Computed values

Sr3Hf2O7 (Ccce) was studied in r2SCAN meta-GGA, where its density ρ equals 6.96 g/cm^3, its E_hull (compound itself excluded from the hull) equals 11 meV/atom and its cohesive energy (E_coh) equals 6.69 eV/atom.